{"formula": "ordered Mg0.5Zn0.5Se", "sg": "P-4m2", "case": "sodium on the magnesium site, an ordered alloy, with the pure elements as reservoirs", "xc": "HSE", "remark": "not checked against measurements", "ΔHf (EF = E_VBM + Eg/2) [eV]": 1.64, "preferred defect charge q with the electron chemical potential at mid-gap [e]": -1, "defect formation energy of the +1 charge state for EF at the valence band edge [eV]": 2.11, "defect formation energy of the -1 charge state for EF at the valence band edge [eV]": 3.11}
{"formula": "Mn substituting for Al at the Σ5 (310)[001] symmetric tilt grain boundary in θ-CuAl2", "case": "2.2 solute atoms per nm²", "xc": "PBEsol + Landauer transport", "remark": "the same calculation in r2SCAN missed its lab check on pure metals' clean boundaries; may include another fault beside the boundary; what a magnetic solute adds depends strongly on the functional; may not be converged", "added area-specific resistance vs. the undoped boundary [fΩ m²]": 0.2, "specific resistance [fΩ m²]": 0.647, "mean electron reflectance [%]": 38.2, "areal Landauer conductance [×10¹⁵ S/m²]": 0.5907}
{"formula": "CH3(ads) on F-precovered Mo(321) with an F areal density of 10.8 × 10^14 cm⁻²", "case": "1.11 nm² cell", "xc": "rev-vdW-DF2", "q_ads (Bader) [e]": -0.34, "ΔΦ_ads [eV]": 0.06, "highest-frequency harmonic mode of the adsorbate [cm-1]": 3000}
{"formula": "CH2(ads) on Ir(111) at a preadsorbed hfac coverage of 1.9 nm⁻²", "case": "1.61 nm² cell, hfac: hexafluoroacetylacetonate", "xc": "r²SCAN+rVV10//rev-vdW-DF2", "remark": "the same calculation in rev-vdW-DF2 missed its lab check on clean surfaces; an adsorbed state may be short-lived; the clean surface's cell may differ in width", "ΔE_ads relative to the clean surface (positive = weaker adsorption) [eV]": 0.01}
{"formula": "β-trisilicon tetranitride", "case": "technetium on the silicon site, charge +2, spin 1/2, about Cs symmetry, nucleus: Si with 4 N at 1.70 to 1.81 Å, 3.09 Å from the atom with the most spin, mean of 2 alike", "xc": "PBEsol on HSE06 geometries", "remark": "the isotropic part lacks core polarization", "Si-29 contact hyperfine constant [MHz]": -22.4, "²⁹Si anisotropic hyperfine parameter b (with A∥ = a + 2b) [MHz]": -1.81}
{"formula": "adsorbate-free In2O3(111) in the bixbyite structure", "case": "surface In atom (bonded to 5 O, and to S of the adsorbate; 1.2 Å below the adsorbate-free surface's top heavy atom) beside intact adsorbed EtSH, coverage 0.56 per nm²", "xc": "r²SCAN on r²SCAN+rVV10 geometries", "remark": "at best metastable, as a reacted form is lower", "Bader charge on In in the ground state [e]": 1.87, "In Bader charge (core-hole state, incl. hole charge) [e]": 2.26}
{"formula": "elemental silicon (Si)", "case": "indium–carbon defect pair (In_Si–C_Si), charge 0, spin 1/2, about Cs symmetry, nucleus: Si with 4 Si at 2.36 Å, 3.78 Å from the atom with the most spin, mean of 2 alike, the lower in isotropic coupling's size of 2 such", "xc": "PBEsol on HSE06 geometries", "remark": "the cell is far too small for this state", "net spin within the atom's Voronoi cell [electrons]": 0.011}
{"formula": "amorphous In-Ga-Zn oxide (In:Ga:Zn = 1:4:1)", "case": "Ga atom (bonded to 4 O at 1.81 to 1.91 Å), defect-free, quenched sample 5", "xc": "LAK on r²SCAN geometries", "remark": "such values missed their lab check; a learned potential made the glass", "C_Q (e²qQ/h) of ⁷¹Ga [MHz]": 19.0}
{"formula": "gas-phase dissociative electron attachment e⁻ + Ni(OH)(dmamp) → Ni(dmamp)⁻ + OH", "case": "dmamp: 1-dimethylamino-2-methyl-2-propoxo", "xc": "B2GP-PLYP-D3(BJ)//ωB97X-D3(BJ)", "remark": "not checked against measurements; a ground state's spin is unsure; an electronic state is unsure", "thermodynamic threshold (T = 0 K) [eV]": 4.32}
{"formula": "Hf0.5Zr0.5O2 (polar orthorhombic, No. 29) doped with Ga and P on 6.25% and 6.25% of the cation sites respectively", "case": "stress-free, one quasi-random Hf14Zr14Ga2P2O64 cell, single domain, axis 1 the long one and 3 along the polarization as counted from fluorite", "xc": "r²SCAN+rVV10", "remark": "not checked against measurements", "d31 [pm/V]": -4.0, "d32 [pm/V]": -3.3, "d15 [pm/V]": -2.2, "d24 [pm/V]": 8.4}
{"formula": "surface reaction SiH4_ad → SiH3_ad + H_ad on Si-terminated TaSi2(10-12) in the presence of 7.9 coadsorbed Br per nm²", "case": "1.53 nm² cell", "xc": "harmonic transition-state theory on optB88-vdW//rev-vdW-DF2", "remark": "the same calculation in rev-vdW-DF2 missed its lab check on clean surfaces' barriers; the surface itself rearranges; it may split as it lands; the layer has a lower arrangement that the search missed; the layer rearranges into a higher form than its reference, and a lower one may exist; may include a further rebuilding of the surface; getting through the layer probably has a higher barrier", "log10 of the forward rate constant in s⁻¹ at 200 °C": -6.0, "log10 of the forward rate constant in s⁻¹ at 300 °C": -3.3, "log10 of the forward rate constant in s⁻¹ at 400 °C": -1.4}
{"formula": "oxygen vacancy in amorphous In–W–O (In:W = 5:1)", "xc": "HISS", "remark": "a learned potential made the glass; leaves out levels buried in the valence band", "standard deviation across sites of the occupied Kohn–Sham defect state energy, in the 0 charge state [eV]": 0.47}
{"formula": "amorphous In-Ga-Zn oxide (In:Ga:Zn = 1:2:1)", "case": "nearest metal to an H on metal at an O vacancy holding two H (charge +2)", "xc": "HSE06 on r²SCAN geometries", "remark": "such values missed their lab check; a learned potential made the glass; some sites include a lasting rearrangement of the glass", "mean absolute ⁷¹Ga quadrupolar coupling constant C_Q over 4 sites where that atom is Ga [MHz]": 18.6, "minimum absolute ⁷¹Ga quadrupolar coupling constant C_Q among 4 sites where that atom is Ga [MHz]": 9.7, "maximum absolute ⁷¹Ga quadrupolar coupling constant C_Q among 4 sites where that atom is Ga [MHz]": 28.5, "site-to-site variation (1σ) in the magnitude of the ⁷¹Ga nuclear quadrupole coupling constant C_Q among 4 gallium sites [MHz]": 9.0}
{"formula": "4H-carborundum", "case": "titanium–sulfur defect pair (Ti_Si–S_C), 4H polytype, charge +1, spin 1/2, on the quasi-cubic site of C and the quasi-cubic site of Si, about Cs symmetry, nucleus: C with 3 Si at 1.83 to 1.84 Å and 1 Ti at 2.04 Å, 2.04 Å from the atom with the most spin, mean of 2 alike", "xc": "HSE", "remark": "not fully relaxed", "¹³C hyperfine tensor eigenvalue with the smallest absolute value [MHz]": -3.40, "intermediate-magnitude principal value of the ¹³C hyperfine tensor [MHz]": -9.43, "¹³C hyperfine tensor eigenvalue with the largest absolute value [MHz]": -11.7, "core polarisation term of the ¹³C isotropic HFCC [MHz]": -0.99}
{"formula": "HfO2:Ba,Mo (3.12 and 3.12 cat%, respectively) in the monoclinic P21/c phase", "case": "stress-free, one quasi-random Hf30BaMoO64 cell", "xc": "GGA-PBEsol", "remark": "not checked against measurements", "ΔE vs. Pca2_1 [meV per formula unit]": -46.5}
{"formula": "niobium metal (Nb)", "sg": "Im-3m", "case": "Co on Nb's site at the 1/2⟨111⟩ edge dislocation, Burgers vector 1/2⟨111⟩, line along ⟨112⟩, glide plane (110), one defect per 8.0 Å of line", "xc": "GGA-PBEsol", "shortest interatomic distance to Co at the core [angstrom]": 2.42, "net charge of Co at the dislocation core from Löwdin population analysis [e]": 0.38, "distance of the lowest-energy site from the dislocation core centre [angstrom]": 0.9, "ΔV/V (Voronoi) of its most favorable site in the clean core [%]": -3.1}
{"formula": "β-Ga2O3", "sg": "C2/m", "case": "Li on Ga's site next to Si on Ga's site, charge 0, at a 4-fold site of Ga, C1 symmetry, local vibrational mode: the highest of 3, mainly a stretch of O-Si", "xc": "HSE06 at r²SCAN's lattice", "remark": "its lab check passed, but had no case like this", "harmonic frequency [cm-1]": 995}
{"formula": "interstitial oxygen close to the interface of a-HfO2 on 1L WS2", "case": "0.3 Å into the monolayer WS2 from interface 1, bonded to 3 Hf at charge +1, bonded to 3 Hf at charge -2", "xc": "r²SCAN+rVV10", "remark": "one site in one model; one charge is only metastable; includes a wider rearrangement of the stack; the defect moves or rebonds away from this site; not converged with the cell's size; its depth differs with its charge; the same calculation in HSE06 missed its lab check", "ε(+1/0) − E_VBM (monolayer WS2) [eV]": -1.23, "ε(0/-1) − E_VBM (monolayer WS2) [eV]": 1.86}
{"formula": "B1 MgO in which 1 Mg atoms are replaced by Sc and 1 O atoms by N, in 16 formula units", "case": "lowest arrangement found, stress-free, space group I4mm, pseudocubic axes a ≤ b ≤ c", "xc": "PBEsol on r²SCAN+rVV10 geometries", "remark": "not checked against measurements", "site-averaged aa component of the Mg Born effective charge tensor [e]": 1.99, "bb component of the Born effective charge tensor averaged over Mg sites [e]": 1.99, "average c-axis Born charge of magnesium [e]": 1.98, "site-averaged aa component of the Sc Born effective charge tensor [e]": 3.16, "bb component of the Born effective charge tensor averaged over Sc sites [e]": 3.16, "average c-axis Born charge of scandium [e]": 3.70}
{"formula": "boron monoarsenide (BAs)", "sg": "F-43m", "case": "Ge on B's site at the B core of the 90° Shockley partial, Burgers vector 1/6⟨112⟩, line along ⟨110⟩, glide plane (111), core structure: glide set, with the double-period reconstruction, one defect per 13.5 Å of line", "xc": "r²SCAN", "remark": "this method missed its lab check in Si; includes the potential of a charged line, which depends on the cell", "defect–dislocation interaction energy, attraction counted as positive, Fermi energy 0.11 eV above the valence band edge [eV]": 1.56, "defect–dislocation interaction energy, attraction counted as positive, Fermi energy 0.54 eV above the valence band edge [eV]": 1.56}
{"formula": "interstitial O near the Si2N2O/Si(001) interface", "case": "1.8 Å into the Si from interface 2, bonded to 2 Si at charge 0, bonded to 2 Si at charge -2", "xc": "HISS", "remark": "one site in one model; a metastable level in HSE06; the same calculation in HSE06 missed its lab check", "energy of the -1/-2 charge transition level above the valence-band maximum of silicon [eV]": 0.90}
{"formula": "reaction Rh(acac)(cod)* → Rh(cyclo[CH2CH2CHCHCH2CHCHCH])(acac)* + H* on Rh(211) precovered with 11.2 H per nm²", "case": "1.78 nm² cell, acac: acetylacetonate, cod: 1,5-cyclooctadiene", "xc": "optB88-vdW//rev-vdW-DF2", "remark": "the same calculation in rev-vdW-DF2 missed its lab check on clean surfaces' barriers; the clean surface was searched harder than the layer; it binds differently on the clean surface", "transition-state energy relative to that on the clean surface, both referenced to the gas phase [eV]": 1.86}
{"formula": "aqueous conversion of [Sb(H3SiO4)2(OH)(H2O)] (seesaw, singlet, ligand bound by 2 O, protonated at O ×6) to [Sb(H3SiO4)2(OH)(H2O)2] (square pyramidal, singlet, ligand bound by 2 O, protonated at O ×6)", "case": "balanced by liquid water; ligand, in any protonation state: silicate", "xc": "ωB97M-V/SMD//B3LYP-D4 with no outer waters", "remark": "not checked against measurements", "standard-state Gibbs free energy change (25 °C) [kJ mol⁻¹]": 14.4}
{"formula": "clean Re(0001)", "case": "ordered monolayer of the thiol C6H6S (R-SH → RS* + ½ H2, R = phenyl), 3.81 molecules per nm², 2 per cell", "xc": "rev-vdW-DF2", "remark": "not checked against measurements; a ring has leant over, and binds through its carbons", "average reaction energy per adsorbate (uncoated surface and gas as reference, negative = favourable) [eV]": -2.51, "grafting energy per unit area from the vapour onto the ungrafted surface (negative = favourable) [eV/nm²]": -9.6}
{"formula": "amorphous Ga-Zn oxide (Ga:Zn = 1:2)", "case": "Ga atom (bonded to 5 O and 1 H; to 5 O without the defect; 1.72 Å from the defect) at interstitial H (charge -1; as H on metal; nearest metals Zn at 1.7 Å, Ga at 1.7 Å, Zn at 2.7 Å, Zn at 3.0 Å and Zn at 3.1 Å)", "xc": "r²SCAN", "remark": "not checked against measurements; a learned potential made the glass; usually not the lowest form at this charge; without the cell's charged background, about 0.2 eV higher per unit of positive charge; with the core hole its sign may differ", "Ga 1s BE shift (initial state only) vs. mean Ga BE of the defect-free film [eV]": -0.03, "initial-state gallium 1s core-electron binding energy minus that of the same atom without the defect [eV]": 0.14}
{"formula": "cyclo[C(CH)CCCHCH] on the Al-terminated D0₂₃-ZrAl3 (110) facet", "xc": "r²SCAN+rVV10//rev-vdW-DF2", "remark": "the same calculation in rev-vdW-DF2 missed its lab check", "E_f (vs. CH4(g), H2(g)) [eV]": 8.03}
{"formula": "the reaction CHCHCCH* → CHCCH* + CH* on Mo/Si-terminated tetragonal MoSi2(110)", "xc": "r²SCAN+rVV10//rev-vdW-DF2", "remark": "the same calculation in rev-vdW-DF2 missed its lab check", "activation energy from the adsorbed reactant [eV]": 1.56}
{"formula": "amorphous In-Zn oxide (In:Zn = 2:1)", "case": "O atom (neighbours Zn at 2.04 Å (which has 4 O), In at 2.14 Å (6 O), In at 2.15 Å (5 O), In at 2.17 Å (5 O)), defect-free, quenched sample 5, 1 eV broadening, energy scale calibrated to ZnO's measured peak", "xc": "r²SCAN with half a core hole", "remark": "not checked against measurements; a learned potential made the glass", "maximum cross-section σ_max of the 1st of 4 O K-edge absorption peaks [Mb]": 0.91, "X-ray absorption cross-section σ at the 2nd of 4 O K-edge peaks [Mb]": 0.76, "σ_abs at the 3rd of 4 O K-edge peaks [Mb]": 0.90, "oxygen K-edge X-ray absorption cross section at peak 4 of 4 [Mb]": 0.44}
{"formula": "amorphous In-Ga-Zn oxide (In:Ga:Zn = 2:1:3)", "case": "Zn atom (bonded to 5 O at 1.95 to 2.25 Å), defect-free, quenched sample 4", "xc": "LAK on r²SCAN geometries", "remark": "such values missed their lab check; a learned potential made the glass", "QCC C_Q for Zn-67 [MHz]": 27.8}
{"formula": "interstitial-type O defect near the boundary of non-crystalline ZrO2 on non-crystalline Al2O3", "case": "1.2 Å into the amorphous Al2O3 from interface 2, bonded to 1 Al + 1 O + 1 Zr at charge 0, bonded to 2 Al + 1 Zr at charge -2", "xc": "TASK", "remark": "one site in one model; a metastable level in HSE06; the defect moves or rebonds away from this site; not converged with the cell's size; its depth differs with its charge; the same calculation in HSE06 missed its lab check", "trap energy ET − EV for the -1/-2 transition, with respect to the a-ZrO2 valence band [eV]": 1.06}
{"formula": "wurtzite polymorph of Al0.67Sc0.33N with As substituting for 8.33 of every 100 anions", "case": "stress-free, one quasi-random Al32Sc16N44As4 cell, lowest unconstrained path found for polarization reversal in 48 formula units", "xc": "LDA", "remark": "not checked against measurements", "switching barrier Eb [meV per formula unit]": 56.1}
{"formula": "gas-phase protolysis Pt(CH3)(NH2)2Cp + NH3 → Pt(NH2)3Cp + CH4", "xc": "transition-state theory with Eckart tunneling on r²SCAN-D4//ωB97X-D3(BJ)", "remark": "the same calculation in ωB97M-V missed its lab check on rates", "log10 k at 100 °C (high-pressure limit, k in cm³ molecule⁻¹ s⁻¹)": -34.6, "log10 k at 200 °C (high-pressure limit, k in cm³ molecule⁻¹ s⁻¹)": -30.3, "log10 k at 300 °C (high-pressure limit, k in cm³ molecule⁻¹ s⁻¹)": -27.4, "log10 k at 400 °C (high-pressure limit, k in cm³ molecule⁻¹ s⁻¹)": -25.3}